Simulation summary

[DD-RSH-CAM] ZrSiO4 (zirconium silicate) (I41/amd, No. 141), Pd atom occupying a Zr lattice site (remark: this charge state isn't settled): distance from the Pd atom to its nearest neighbour, O (charge +2) = 1.88 Å, displacement of the Pd atom from the lattice site (charge +2) = 0.48 Å, distance from the Pd atom to its nearest neighbour, O (charge 0) = 1.91 Å, displacement of the Pd atom from the lattice site (charge 0) = 0.49 Å, distance from the Pd atom to its nearest neighbour, O (charge -1) = 2.01 Å, displacement of the Pd atom from the lattice site (charge -1) = 0.40 Å